Calculated properties

SnCo2Sc (space group P6_3/mmc) by r2SCAN meta-GGA => (ρλ)_max (worst transport axis) 37.5 ×10⁻¹⁶ Ω m²
Sr2AgAuBi2 (space group P-6m2) by r2SCAN+rVV10 => Ag 4d orbital occupancy per atom 9.9, occupied Ag 4d band center relative to the Fermi level -5.38 eV, Au 5d orbital occupancy per atom 9.8, occupied Au 5d band center relative to the Fermi level -5.04 eV, Bi 6s orbital occupancy per atom 1.8, occupied Bi 6s band center relative to the Fermi level -11.52 eV